First-principles data

Calculations on an O atom (bonded to 2 In and 1 Ga; 3.50 Å from the defect) at interstitial H (charge -1; as a hydroxyl; nearest metals Zn at 2.3 Å, Ga at 2.3 Å, Ga at 2.5 Å, Ga at 2.6 Å and Zn at 2.9 Å) in amorphous InGaZnO4 with HSE06 on r2SCAN geometries (remark: such values missed their lab check; a learned potential made the glass; it may ionize in a larger cell; metals trap two of the electrons, and in HSE06 such forms are almost never as stable as charge +1) yield a NQCC C_Q for ¹⁷O of 4.31 MHz.
With DFT (r2SCAN), we obtain for an O atom (bonded to 1 In, 2 Ga and 1 Zn; 2.70 Å from the defect) at an O vacancy holding one H (charge -1; as H on metal; the missing O was bonded to 1 In and 3 Ga; nearest metals Ga at 1.8 Å, Ga at 2.2 Å, In at 2.2 Å, Ga at 2.4 Å and Ga at 3.0 Å) in amorphous In-Ga-Zn oxide (In:Ga:Zn = 1:3:2) (remark: such values missed their lab check; a learned potential made the glass; metals trap two of the electrons, and in HSE06 such forms are almost never as stable as charge +1; includes a lasting rearrangement of the glass) a NQCC C_Q for ¹⁷O of 1.92 MHz and a η (EFG) of 0.69.